First-principles data

Q: What does HSE (33% exact exchange) with charged-cell correction give for a crystal of GeO2 with aluminum doping of 10^18.3 per cm³, thermally annealed at 800 °C following 1000 °C growth at anion share 0.9 under hydrogen at 10^−0.5 bar (remark: hydrogen from H2 or its compound with the anion, whichever gives it the lower chemical potential)?
A: The acceptor level EA is 0.692 eV.

Q: What does VASP (PBEsol) give for Cu2O, doped with 10^18 cm⁻³ Na, grown at 900 °C with anion share 0.2 and 10^−2 bar of hydrogen, annealed at 400 °C (remark: hydrogen from H2 or its compound with the anion, whichever gives it the lower chemical potential)?
A: The acceptor level EA is 0.145 eV.

Task: estimate the VASP (PBEsol with hybrid band edges) result for a cubic GaN crystal with 10^15.2 magnesium atoms per cubic centimeter, grown at 800 °C and anion share 1 in a hydrogen ambient of 10^0 bar and subsequently heat-treated at 800 °C (remark: hydrogen from H2 or its compound with the anion, whichever gives it the lower chemical potential).
Answer: acceptor level EA 0.127 eV